{"formula": "bare Ge(100), with buckled dimers (p(2×2))", "case": "reaction Si2H6 → SiH2(SiH3)* + H*, 1.28 nm² cell", "xc": "r²SCAN+rVV10", "r(Si–Ge) for the bond formed, product structure [angstrom]": 2.39, "r(H–Ge) for the bond formed, product structure [angstrom]": 1.55}